Calculated properties

Zn_5/ZnO(10-10) (wurtzite, bare surface), no reaction with the surface by rev-vdW-DF2 (remark: the same calculation in r2SCAN+rVV10 missed its lab check) -> energy of the heaped or upright form less the flat-lying form 0.05 eV
Re5 cluster adsorbed on the clean (-111) surface of monoclinic HfO2, no reaction with the surface by r2SCAN+rVV10 (remark: this method missed its lab check; the flat form isn't level) -> energy of the heaped or upright form less the flat-lying form -1.73 eV
W_3 on a bare (110)-oriented rutile TiO2 substrate, no reaction with the surface by rev-vdW-DF2 (remark: the same calculation in r2SCAN+rVV10 missed its lab check; rests on an intact structure that is metastable against reacting with the surface; depends on the slab's thickness) -> energy of the heaped or upright form less the flat-lying form -0.08 eV
tin cluster (n = 3) on a bare RuO2(110) substrate, no reaction with the surface by r2SCAN+rVV10 (remark: this method missed its lab check; the slab's magnetism may be an artefact) -> energy of the heaped or upright form less the flat-lying form 2.23 eV